formula, symmetry, system, method, remark, defect formation energy E^f for a mid-gap Fermi level [eV], preferred defect charge q with the electron chemical potential at mid-gap [e]
Si2CN4, Aea2, "Fe_{i}, each chemical potential set to the energy per atom of the pure element", rev-vdW-DF2 with HSE06 band edges, a lower state may be missing; not checked against measurements, 2.81, 0.00